Formula; Symmetry; Case; Theory; (001)[100] ideal shear strength [GPa]; Shear strain γ at the maximum of the stress–strain curve [%]
VWB2; I41md; plane: (0 0 1), along: 1 0 0; r²SCAN; 37.6; 20
TiNb₃B₈; #191; plane: (0 0 1), along: 1 0 0; r²SCAN; 37.6; 30
Ni2GaAl3O8; P4122; plane: (0 0 1), along: 1 0 0; r²SCAN; 30.3; 24
NiCoAlO4; I-42d; plane: (0 0 1), along: 1 0 0; r²SCAN; 24.7; 21